Simulation summary

Within rev-vdW-DF2//r²SCAN+rVV10, the etch step F2(g) → F (on a further Si and a further Si) + F (on its neighbour Si), with the surface's Si-Si parted (the first reaction of F2 near the Si-Si dimer bond of (*Si)2(*SiF)SiF) on Si(100)-(2×1):F with one F on each dimer atom (surface area of 1.18 nm² per cell) (remark: not checked against measurements) is found to have an E_ads before reaction (negative = bound) of -0.10 eV and a ΔE_rxn (separated reactants → product) of -6.41 eV.
Within HSE06-D3(BJ)//r²SCAN+rVV10 with a CCSD(T) cluster correction, the etch step (*O)3SiCl + HF(g) → (*O)3SiF + HCl(g) (HF replacing Cl) on α-cristobalite SiO2(101) with 4.9 single silanols per nm² (1.63 nm² cell) (remark: not checked against measurements) is found to have an adsorption energy E_ads before reaction (negative = exothermic) of -0.67 eV, an E(separated products) − E(separated reactants) of -0.54 eV, a ΔE_rxn from isolated reactants to adsorbed products (before desorption) of -0.84 eV and a desorption energy of the gas-phase product of 0.31 eV.